Calculated properties

Compound, Method, Remark, top-to-bottom penetration barrier (E_b) from the as-landed adsorbed state [eV], "Penetration barrier from below, relative to the landing site [eV]", Penetration barrier through the sheet from the most stable site [eV]
single Mn atom on free-standing monolayer 1H-MoTe2 with one Te of the top layer substituted by O, r2SCAN+rVV10, not checked against measurements; assumes that the spin changes freely, 1.43, 0.62, 1.49